First-principles data

At the RPBE level, interstitial C at the metastable form of the coincidence interface of Si-terminated NiSi2(111) with N-terminated TiN(111) (one solute atom per 0.88 nm², matched at 7:12 surface cells, rotated by 10.9°, TiN strained by -2.8% and -2.8%) (remark: the same calculation in r2SCAN missed its lab check; an idealized interface, with no sites tried inside the TiN; the clean interface may be only metastable; the conductor would break within itself first; the fracture surfaces are metastable) shows an effect of solute on work of separation, per solute atom, Rice-Wang (positive = cohesion-enhancing, negative = embrittling), NiSi₂-side fracture surface carrying the solute of 0.36 eV.

According to RPBE, Si-segregated Ru(0001)/wz-AlN(0001̄) coincidence interface, N-terminated (1 solute per 0.76 nm², 4:3 surface unit cell match, twist angle 30°, AlN strain 0.5% and 0.5%) (remark: the same calculation in r2SCAN missed its lab check; an idealized interface, with no sites tried inside the AlN; includes a transfer of charge that parted faces wouldn't have) has an effect of solute on work of separation, per solute atom, Rice-Wang (positive = cohesion-enhancing, negative = embrittling), AlN-side fracture surface carrying the solute of -2.22 eV.

At the DFT-PBEsol level, F segregated at the Σ5 (210)[001] symmetric tilt grain boundary in fcc Rh (areal solute density 1/0.81 nm⁻²) (remark: only its sign in r2SCAN was checked against measurements) shows a Rice-Wang strengthening energy per solute atom (positive = strengthening, negative = embrittling), solute left at its as-cleaved site of -2.99 eV.

According to DFT-PBEsol, W at the (21-31) twin boundary in hcp Ru (one solute atom per 0.93 nm²) (remark: only its sign in r2SCAN was checked against measurements) has a Rice-Wang strengthening energy per solute atom (positive = strengthening, negative = embrittling), solute left at its as-cleaved site of 0.41 eV.

According to RPBE, Cu at the Ir/TiN coincidence phase boundary with (111) planes facing each other and N-terminated TiN (1 solute per 1.02 nm², 16:13 surface unit cell match, twist angle 13.9°, TiN strain 0.8% and 0.8%) (remark: the same calculation in r2SCAN missed its lab check; an idealized interface, with no sites tried inside the TiN) has a free-surface minus interface segregation energy per solute atom (Rice-Wang, negative = embrittling), with the solute on the Ir fracture surface of -1.13 eV.

At the RPBE level, Te at the Σ9 symmetric tilt grain boundary with [11̄0] tilt axis and (221) habit plane in fcc Ag (areal solute density 1/0.76 nm⁻²) (remark: only its sign in r2SCAN was checked against measurements) shows a free-surface minus interface segregation energy per solute atom (Rice-Wang, negative = embrittling), with the most stable site on either fracture surface of -0.99 eV.

According to RPBE, interstitial H at the metastable form of the coincidence interface of C54 TiSi2(001) with N-terminated TiN(111) (solute density one per 1.38 nm², 7:19 coincidence cell, 4.2° rotation, TiN strained by -3.1% and -3.6%, cell setting with a shortest and c longest) (remark: the same calculation in r2SCAN missed its lab check; an idealized interface, with no sites tried inside the TiN; the clean interface may be only metastable; the fracture surfaces are metastable; the host has moments that may be an artifact; the conductor would break within itself first) has an effect of solute on work of separation, per solute atom, Rice-Wang (positive = cohesion-enhancing, negative = embrittling), TiSi₂-side fracture surface carrying the solute of -0.99 eV.

At the DFT-r2SCAN level, grain-boundary W in bcc Mo, S3 (111)[11̄0] symmetric tilt boundary (areal solute density 1/0.69 nm⁻²) (remark: only its sign was checked against measurements) shows a free-surface minus interface segregation energy per solute atom (Rice-Wang, negative = embrittling), with the most stable site on either fracture surface of 0.03 eV and a ΔW_sep (solute at its lowest-energy fracture-surface site) of 0.01 J m-2.

According to DFT-PBEsol, interstitial N at the Σ3 (111)[1-10] symmetric tilt grain boundary in fluorite NiSi2 (one solute atom per 0.88 nm²) (remark: not checked against measurements) has a free-surface minus interface segregation energy per solute atom (Rice-Wang, negative = embrittling), with the most stable site on either fracture surface of 0.22 eV.

According to DFT-r2SCAN, P substituting for Si at the coherent interface of C54 TiSi2(001) with O-terminated α-quartz SiO2(0001) (one solute atom per 0.59 nm², matched at 1:1 surface cells, rotated by 0.1°, SiO2 strained by -2.9% and -3.4%, with a the shortest axis and c the longest) (remark: this method missed its lab check; an idealized interface, with no sites tried inside the SiO2; the host has moments that may be an artifact; the conductor would break within itself first; the fracture surfaces are metastable; the bare oxygen-rich face may have a lower form) has an effect of solute on work of separation, per solute atom, Rice-Wang (positive = cohesion-enhancing, negative = embrittling), TiSi₂-side fracture surface carrying the solute of -0.32 eV and a change in ideal work of separation per unit area on solute segregation, solute remaining on the TiSi₂ surface of -0.09 J m-2.

At the RPBE level, titanium at the coincidence-site-lattice interface between aluminum (111) and titanium-terminated TiN(111) (1 solute per 0.90 nm², 13:12 surface unit cell match, twist angle 16.1°, TiN strain -1.7% and -1.7%) (remark: the same calculation in r2SCAN missed its lab check; an idealized interface, with no sites tried inside the TiN; may depend on the cell's size; the fracture surfaces are metastable; the conductor would break within itself first) shows a free-surface minus interface segregation energy per solute atom (Rice-Wang, negative = embrittling), with the solute on the Al fracture surface of 0.23 eV.

According to RPBE, the Σ3 (112)[11̄0] symmetric tilt CSL boundary in CsCl-type RuAl with Al substituted by Cl (areal solute density 1/0.87 nm⁻²) (remark: not checked against measurements) has a free-surface minus interface segregation energy per solute atom (Rice-Wang, negative = embrittling), with the most stable site on either fracture surface of -3.44 eV.

According to DFT-PBEsol, P at the Σ3 (111)[1-10] symmetric tilt grain boundary in fcc Cu (one solute atom per 0.66 nm²) (remark: only its sign in r2SCAN was checked against measurements) has a free-surface minus interface segregation energy per solute atom (Rice-Wang, negative = embrittling), with the most stable site on either fracture surface of -0.89 eV.

According to DFT-PBEsol, K at the Σ9 (221)[1-10] symmetric tilt grain boundary in fcc Au (one solute atom per 0.77 nm²) (remark: only its sign in r2SCAN was checked against measurements) has a Rice-Wang strengthening energy per solute atom (positive = strengthening, negative = embrittling), solute left at its as-cleaved site of -1.43 eV.

At the DFT-PBEsol level, Ga at the coincidence boundary between Cu (111) and Ru (0001) (interfacial solute density of one atom per 0.72 nm², 13:12 surface cells in coincidence at 16.1°, ruthenium layer strained by -2.7% and -2.7%) (remark: the same calculation in r2SCAN missed its lab check; an idealized interface, with no sites tried inside the Ru; the conductor would break within itself first) shows a free-surface minus interface segregation energy per solute atom (Rice-Wang, negative = embrittling), with the solute on the Ru fracture surface of 0.14 eV.

At the DFT-PBEsol level, As substituting for Si at the (011) twin boundary in C54 TiSi2 (one solute atom per 1.13 nm², with a the shortest axis and c the longest) (remark: not checked against measurements) shows a free-surface minus interface segregation energy per solute atom (Rice-Wang, negative = embrittling), with the most stable site on either fracture surface of -1.15 eV.

At the DFT-r2SCAN level, Mn at the metal/ceramic-type coincidence boundary joining Cu(111) to the Si-terminated (111) face of 3C-SiC (1 solute per 0.72 nm², 13:9 surface unit cell match, twist angle 13.9°, SiC strain -1.4% and -1.4%) (remark: this method missed its lab check; an idealized interface, with no sites tried inside the SiC; may not be fully relaxed; the conductor would break within itself first) shows a free-surface minus interface segregation energy per solute atom (Rice-Wang, negative = embrittling), with the solute on the Cu fracture surface of 0.19 eV and a solute-induced change in work of separation, with the solute on the Cu side after fracture of 0.04 J m-2.

At the DFT-r2SCAN level, Pt at the Cu/TiN coincidence phase boundary with (111) planes facing each other and N-terminated TiN (1 solute per 0.66 nm², 4:3 surface unit cell match, twist angle 30°, TiN strain -2.4% and -2.4%) (remark: this method missed its lab check; an idealized interface, with no sites tried inside the TiN) shows an effect of solute on work of separation, per solute atom, Rice-Wang (positive = cohesion-enhancing, negative = embrittling), TiN-side fracture surface carrying the solute of 2.83 eV and a change in ideal work of separation per unit area on solute segregation, solute remaining on the TiN surface of 0.68 J m-2.

At the DFT-r2SCAN level, interstitial O at the coincidence interface of tetragonal MoSi2(110) with TiN(001) (1 solute per 1.06 nm², 6:12 surface unit cell match, twist angle 1.7°, TiN strain 2.7% and -3.8%) (remark: this method missed its lab check; an idealized interface, with no sites tried inside the TiN) shows an effect of solute on work of separation, per solute atom, Rice-Wang (positive = cohesion-enhancing, negative = embrittling), MoSi₂-side fracture surface carrying the solute of -1.15 eV and a change in ideal work of separation per unit area on solute segregation, solute remaining on the MoSi₂ surface of -0.17 J m-2.

At the DFT-PBEsol level, Si-site As at the coincidence heterointerface of CoSi₂(111) and cubic (3C) SiC(111) with both surfaces terminated by Si (1 solute per 1.10 nm², 9:13 surface unit cell match, twist angle 13.9°, SiC strain 1.5% and 1.5%) (remark: the same calculation in r2SCAN missed its lab check; an idealized interface, with no sites tried inside the SiC) shows an effect of solute on work of separation, per solute atom, Rice-Wang (positive = cohesion-enhancing, negative = embrittling), CoSi₂-side fracture surface carrying the solute of -0.72 eV.

According to RPBE, H at the Cu/TaN coincidence phase boundary, (111) plane of Cu against the Ta-terminated (0001) plane of WC-type TaN (1 solute per 0.66 nm², 4:3 surface unit cell match, twist angle 30°, TaN strain -0.6% and -0.6%) (remark: the same calculation in r2SCAN missed its lab check; an idealized interface, with no sites tried inside the TaN; the conductor would break within itself first) has an effect of solute on work of separation, per solute atom, Rice-Wang (positive = cohesion-enhancing, negative = embrittling), TaN-side fracture surface carrying the solute of -1.13 eV.

At the RPBE level, B at the Mo/TaN coincidence phase boundary, (110) plane of Mo against the N-terminated (0001) plane of WC-type TaN (1 solute per 1.05 nm², 15:14 surface unit cell match, twist angle 0.4°, TaN strain 1.4% and -0.7%) (remark: the same calculation in r2SCAN missed its lab check; an idealized interface, with no sites tried inside the TaN; the fracture surfaces are metastable) shows an effect of solute on work of separation, per solute atom, Rice-Wang (positive = cohesion-enhancing, negative = embrittling), TaN-side fracture surface carrying the solute of -1.10 eV.

According to RPBE, interstitial O at the metastable form of the Σ5 (310)[001] symmetric tilt grain boundary in θ-CuAl2 (areal solute density 1/0.91 nm⁻²) (remark: not checked against measurements; a lower structure may exist) has a Rice-Wang strengthening energy per solute atom (positive = strengthening, negative = embrittling), solute left at its as-cleaved site of -0.14 eV.

According to RPBE, Ru-site Cu at the commensurate RuAl(110)/3C-SiC(111) heterointerface, Si-terminated on the SiC side (1 solute per 1.64 nm², 13:20 surface unit cell match, twist angle 16.1°, SiC strain 0.8% and -1.3%) (remark: the same calculation in r2SCAN missed its lab check; an idealized interface, with no sites tried inside the SiC) has an effect of solute on work of separation, per solute atom, Rice-Wang (positive = cohesion-enhancing, negative = embrittling), RuAl-side fracture surface carrying the solute of -0.18 eV.